{"compound": "Al₂RhRu", "space_group": "P4/mmm, No. 123", "method": "GGA-PBEsol", "density of states within about 0.2 eV of the Fermi level [states/eV per atom]": 0.409, "mean Fermi velocity [10⁵ m/s]": 5.493}
{"compound": "(1 1 0) B2 RuHf surface", "space_group": "Pm3̄m, No. 221", "system": "thickness t = 13.6 Å", "method": "r²SCAN", "density of states within about 0.2 eV of the Fermi level [states/eV per atom]": 0.496}